crystal  space group  case  functional  distance of the deepest charge transition level from the closer band edge [eV]  position of the defect's donor level below E_CBM [eV]  acceptor ionization energy [eV]  classical capture barrier [eV]  acceptor PL peak energy [eV]
O1-NiO2  P-3m1  N on O's site  r²SCAN+rVV10, against HSE06's band edges  0.88  1.86  1.60  3.01  1.43